Calculated properties

DFT-r2SCAN run on monoclinic Sr2Ni6Sn in C2/m, -0.5% uniaxial strain along [100] finished: longest center-to-vertex distance in the Ni coordination polyhedron = 2.994 Å, mean transverse strain ε_trans = 0.154 %